Computed values

We ran PET-OMat-S (machine-learned potential) on CoIr3Ni (Cm) and found that its bulk elastic modulus is 245 GPa.
When Ti3N (R-3c) is calculated with DFT-PBEsol, the electron-phonon resistivity at 300 K is 69.4 uOhm cm.
When Mg2SiTe4 (I-42m) is calculated with revM11, the computed smallest direct gap is 7.196 eV.
We ran DFT-r2SCAN on Pb2Sn2Se2TeS (Cm) and found that its softest optical mode frequency at q = 0 (negative if unstable) is 24.89 cm-1.
We ran DSH on Li10N3Br (P-6m2) and found that its computed Eg is 3.16 eV.
We ran DFT-PBEsol on Ca2SeH2 (P-3m1) and found that its Debye temperature from elastic wave velocities is 415.6 K.
We ran DFT (LDA) on brookite titania (Pbca) (+1.6% uniaxial deformation along [001]) and found that its computed smallest direct gap is 2.234 eV. Experimentally, unstrained TiO2 (brookite, Pbca) has a band gap of 3.1 eV.
We ran MACE-MPA-0 (machine-learned potential) on Nb2Ta3HfC6 (P3m1) and found that its elastic modulus C44 is 229.1 GPa, its Poisson's ratio from the Hill-averaged bulk and shear moduli is 0.254, its vL (polycrystal) is 7.240 km s⁻¹, its polycrystalline shear wave velocity is 4.155 km s⁻¹ and its Debye temperature from elastic wave velocities is 609.8 K.